Computed values

compound	case	theory	remark	energy relative to the bulk β (C2/m) phase and free H2O at 0 K [meV per cation]
a free-standing (100) film of 6 cation layers cut from β (C2/m) Ga2O3	indexed on a 12.2 × 3.0 × 5.8 Å cell, 2×1 cell, with 4 H2O taken up on each face per 35 Å² cell	one-shot HSE06 on r2SCAN+rVV10 orbitals and geometries	not checked against measurements	-87.3